Simulation summary

| Formula | Symmetry | Case | experiment | Method | Result |
|---|---|---|---|---|---|
| ZnCd<sub>2</sub>HgSb<sub>4</sub> | I2<sub>1</sub>2<sub>1</sub>2<sub>1</sub> | - | - | strained cells' stresses (r2SCAN) | longitudinal modulus M passed to AMSET 36 GPa |
| Y<sub>2</sub>Sr<sub>6</sub>LiO<sub>9</sub> | P-31m | - | - | r²SCAN | volume 15.6 Å^3/atom |
| beryllium tetraboride | Pnma | - | BeB4 (tetragonal): density = 2.57 g/cm³ (300 K, pycnometric) | r²SCAN | density ρ 2.10 g/cm³; signed distance to the hull of all other phases (positive above) 190 meV atom⁻¹; cohesive energy per atom 5.60 eV per atom; D(E<sub>F</sub>) 0.03 per eV per atom |
| Au<sub>3</sub>Nd<sub>3</sub>As<sub>4</sub> | I-43d | - | - | r²SCAN | shear modulus 35 GPa; Young modulus 94 GPa |
| LaBi3Ge3Se9S3 | R3c | - | - | Boltzmann equation in r2SCAN | off-diagonal share of κ<sub>lat</sub> at 300 K with the r2SCAN meta-GGA 41 %; lattice thermal conductivity anisotropy ratio κ<sub>max</sub>/κ<sub>min</sub> at 300 K (BTE, r2SCAN) 1.01; minimum over directions of the lattice thermal conductivity κ<sub>l</sub> at 300 K from r2SCAN Boltzmann transport 0.39 W m-1 K-1; r2SCAN average phonon linewidth-to-frequency ratio at 300 K 3.7 %; average lattice thermal conductivity at 300 K from the Boltzmann transport equation with r2SCAN 0.39 W m-1 K-1 |
| Al<sub>16</sub>ScN<sub>17</sub> | Cmc2<sub>1</sub> | - | - | HSE06 | calculated bandgap 4.36 eV |
| Li2O | P42/mnm | temperature: 300, grain: 20 | - | HSE06 | maximum directional lattice thermal conductivity κ<sub>lat</sub> at T = 300 K (BTE with HSE06 force constants) 29.71 W m-1 K-1; κ<sub>L</sub>,avg (300 K, isotopically pure, BTE, HSE06) 22.19 W m-1 K-1; Γ<sub>4ph</sub>/Γ<sub>total</sub> of heat-carrying modes (300 K, BTE, HSE06) 6.1 %; MFP below which phonons contribute 50% of κ<sub>lat</sub> at 300 K (HSE06, BTE) 13.6 nm; lattice contribution to the a-axis thermal conductivity at 300 K (HSE06 + BTE) 17.17 W m-1 K-1; HSE06 phonon thermal conductivity in the b direction at 300 K from Boltzmann transport theory 17.17 W m-1 K-1 |
| Ba3Al8SnTe16 | C2 | - | - | r²SCAN | density ρ 4.66 g/cm³; signed distance to the hull of all other phases (positive above) 14 meV atom⁻¹; cohesive energy per atom 3.58 eV per atom |